Calculated properties

## antimony tritelluride (Sb<sub>2</sub>Te<sub>3</sub>) (space group I4<sub>1</sub>md, No. 109), lattice fixed to that of In<sub>2</sub>Te<sub>3</sub>
DFT (PBEsol) results
mean nearest-neighbour distance: 2.957 Å
mean distance between the antimony site and the 4 closest atoms: 3.015 Å